Calculations on Be$_{3}$RuTi$_{4}$ (Im$\bar{3}$m, cubic) with DFT (r2SCAN) (remark: doubtful: it includes the strain energy of another functional's geometry) yield a mixing enthalpy with respect to Pm$\bar{3}$m BeTi and Pm$\bar{3}$m RuTi of 42.22 meV/atom.
Calculations on BeRuTi2 (P4/mmm) with WC (remark: doubtful: it includes the strain energy of another functional's geometry) yield a mixing enthalpy with respect to Pm$\bar{3}$m BeTi and Pm$\bar{3}$m RuTi of 47.17 meV/atom.